Calculated properties

Formula & Symmetry & System & Functional & Energy difference ΔE with respect to the unstrained lattice [meV/atom] & Direction-averaged in-plane stress σ$_{ip}$ (positive for tension) [GPa] \\
\hline
MnP-type platinum monogermanide & #62 & under biaxial strain of -0.5% in the (001) plane & SevenNet-0 (machine-learned potential) & 0.303 & -0.540 \\
boron nitride & #187 & under biaxial strain of +1% in the (0001) plane & GFN1-xTB (tight binding) & 6.032 & 10.21 \\